Compound, Symmetry, Method, Result
Heusler InAu₂Y, Fm-3m, DFT (PBE), bulk modulus B_0 90 GPa
IrOF₃, Cc, DFT (r2SCAN), mass density 6.66 g cm⁻³; energy above the lowest-energy combination of other phases 121 meV atom⁻¹; cohesion energy 3.83 eV/atom
ZrSBr, Pmmn, DFT (r2SCAN), heat of formation -1.76 eV/atom
barium cuprate, Cmcm, PBE+D3, heat of formation -1.64 eV/atom